Calculated properties

Task: estimate the DFT-PBEsol result for Ti substituting for V in V2AlC MAX phase (P63/mmc) (1 in 16).
Answer: density of states within about 0.4 eV of the Fermi level 0.527 states/eV per atom

Q: What does rMS-RPBEl give for Pd5Al3 (Pbam)?
A: The density of states within about 0.4 eV of the Fermi level is 0.327 states/eV per atom.

Q: What does DFT-PBEsol give for a neutral missing oxygen atom in cubic calcium copper oxide CaCu$_7$O$_{12}$ (Im$\bar{3}$, No. 204) (40-atom supercell)?
A: The density of states within about 0.4 eV of the Fermi level is 0.545 states/eV per atom.

Q: What does DFT-r2SCAN give for CaCu6Ge2 (P4/mmm)?
A: The density of states within about 0.4 eV of the Fermi level is 0.293 states/eV per atom.

Task: estimate the HSE06+D3(BJ) result for trigonal AsS$_2$ (P$\bar{3}$m1, No. 164).
Answer: density of states within about 0.4 eV of the Fermi level 0.363 states/eV per atom

Q: What does r²SCAN+D3(BJ) give for a neutral V vacancy in V2TaNbO8 (Immm) (36-atom cell)?
A: The density of states within about 0.4 eV of the Fermi level is 0.216 states/eV per atom, the spin polarisation near the Fermi level is 98.83 %, the net spin moment of the cell is 7 μB and the largest spin moment on one atom is 1.451 μB.

Q: What does DFT (LDA) give for a niobium dopant on a tantalum site in cubic intermetallic TaCoNiAl (F$\bar{4}$3m, No. 216) (site fraction 1/8)?
A: The density of states within about 0.4 eV of the Fermi level is 0.892 states/eV per atom, the net spin moment of the cell is 0.003 μB and the largest spin moment on one atom is 0.001 μB.

Q: What does DFT-r2SCAN give for a neutral missing nickel atom (9-fold site) in hexagonal intermetallic Sc$_3$Ni$_2$In$_4$ (P$\bar{6}$, No. 174) (27-atom supercell)?
A: The density of states within about 0.4 eV of the Fermi level is 0.431 states/eV per atom.

Q: What does OFR2 give for MgPd2Au5 (Pbam)?
A: The density of states within about 0.4 eV of the Fermi level is 0.277 states/eV per atom.

Task: estimate the BLYP result for Ta2NbW5 (P2/m).
Answer: density of states within about 0.4 eV of the Fermi level 0.544 states/eV per atom

Q: What does DFT-PBEsol give for a neutral antimony-on-palladium antisite defect (12-fold site) in hexagonal palladium tin antimonide Pd$_6$SnSb$_2$ (P$\bar{6}$2m, No. 189) (27-atom supercell)?
A: The density of states within about 0.4 eV of the Fermi level is 0.387 states/eV per atom.

Q: What does DFT-HSE06 give for a neutral native yttrium interstitial in tetragonal yttrium palladium zinc silicide Y$_2$Pd$_4$ZnSi$_3$ (P$\bar{4}$m2, No. 115) (30-atom supercell)?
A: The density of states within about 0.4 eV of the Fermi level is 0.343 states/eV per atom.

Q: What does DFT-r2SCAN give for a cadmium dopant on a gold site in monoclinic intermetallic Mg$_6$AuZn (C2/m, No. 12) (site fraction 1/4)?
A: The density of states within about 0.4 eV of the Fermi level is 0.321 states/eV per atom.

Task: estimate the rev-vdW-DF2 result for trigonal PdNi$_3$GeSi (P3m1, No. 156).
Answer: density of states within about 0.4 eV of the Fermi level 0.508 states/eV per atom

Task: estimate the WC result for Sc5Ni (P-1).
Answer: density of states within about 0.4 eV of the Fermi level 1.387 states/eV per atom

Task: estimate the mBEEF result for orthorhombic intermetallic PtCu$_3$ (Fmmm, No. 69).
Answer: density of states within about 0.4 eV of the Fermi level 0.380 states/eV per atom

Q: What does DFT (LDA) give for a neutral missing oxygen atom in tetragonal magnesium yttrium scandium oxide MgYSc$_2$O (P4/mmm, No. 123) (30-atom supercell)?
A: The density of states within about 0.4 eV of the Fermi level is 0.899 states/eV per atom.

Task: estimate the DFT-HSE06 result for trigonal Pd$_{15}$SeTe$_{16}$ (P$\bar{3}$m1, No. 164).
Answer: density of states within about 0.4 eV of the Fermi level 0.444 states/eV per atom

Task: estimate the DFT-r2SCAN result for monoclinic HfNb$_3$CN$_2$ (C2, No. 5).
Answer: density of states within about 0.4 eV of the Fermi level 0.383 states/eV per atom

Q: What does DFT-PBEsol give for rhombohedral Y$_8$Sb$_3$PTe$_4$ (R$\bar{3}$m, No. 166)?
A: The density of states within about 0.4 eV of the Fermi level is 0.389 states/eV per atom.

Task: estimate the DFT-r2SCAN result for a neutral zinc-on-magnesium antisite defect in hexagonal intermetallic Mg$_2$Cu$_3$Zn (P6$_3$/mmc, No. 194) (36-atom supercell).
Answer: density of states within about 0.4 eV of the Fermi level 0.330 states/eV per atom

Task: estimate the DFT-PBEsol result for Co substituting for Ir in MoCr4Ir (F-43m) (1 in 4).
Answer: density of states within about 0.4 eV of the Fermi level 1.043 states/eV per atom and spin polarisation near the Fermi level -1.10 %

Q: What does r²SCAN+SOC give for an indium dopant on a magnesium site (site 1 of 3) in orthorhombic intermetallic Mg$_5$ZnGa$_6$ (Immm, No. 71) (site fraction 1/15)?
A: The density of states within about 0.4 eV of the Fermi level is 0.323 states/eV per atom.

Task: estimate the r²SCAN+SOC result for Ta substituting for Zr (next to 2 Ni and 10 Si) in Zr2NiSi3 (Fmmm) (1 in 8).
Answer: density of states within about 0.4 eV of the Fermi level 0.274 states/eV per atom